{"compound": "V₃W₅", "space_group": "Im-3m, No. 229", "method": "PET-MAD-S 1.6 (machine-learned potential)", "remark": "without LO-TO splitting", "highest-frequency Γ mode without LO–TO splitting [cm⁻¹]": 271}
{"compound": "Zn2Sn2As3Sb", "space_group": "C2", "method": "r²SCAN", "frequency of the lowest Γ-point optical mode (negative values denote imaginary frequencies) [cm⁻¹]": 60.34}